First-principles data

dielectric-dependent range-separated hybrid r²SCAN gives Re_W–H_ad complex in free-standing monolayer 2H-WSe2 (remark: the same atoms are lower as another defect; such values missed their lab check) a (2+/+) charge transition level above the VBM of 0.12 eV, a (2+/+) charge transition level below the CBM of 2.46 eV, a (+2/+1) transition level referenced to vacuum of -5.65 eV, a (+/0) charge transition level above the VBM of 0.69 eV, a (+/0) charge transition level below the CBM of 1.88 eV and a (+1/0) transition level referenced to vacuum of -5.07 eV. harmonic transition-state theory on optB88-vdW//rev-vdW-DF2 predicts that the dissociation of adsorbed Zn(C2H5)Cl into adsorbed Zn(C2H5) and Cl on Ir(111) (remark: the same calculation in rev-vdW-DF2 missed its lab check on barriers; a bond is so stretched that an adsorbate may be little more than its pieces) has a log10 of the forward rate constant in s⁻¹ at 200 °C of 11.8, a log10 of the forward rate constant in s⁻¹ at 300 °C of 11.9 and a log10 of the forward rate constant in s⁻¹ at 400 °C of 12.0. HSE06 on r²SCAN+rVV10 geometries predicts that an unsupported (110) nanosheet comprising 8 cationic layers of t-HfO2 (P42/nmc) (orientation given for a 3.6 × 3.6 × 5.2 Å bulk cell, each surface carrying 2 adsorbed H2O per 26 Å²) (remark: not checked against measurements) has an E(parent bulk) − E(monoclinic P21/c bulk) of 154.7 meV per cation. r²SCAN + Landauer transport gives the (50-52) twin boundary in WC-type WC (remark: this method missed its lab check on pure metals' clean boundaries) a RA of 11.3 fΩ m², a R̄ of 75.5 % and an area-normalized Landauer conductance of 0.06685 ×10¹⁵ S/m².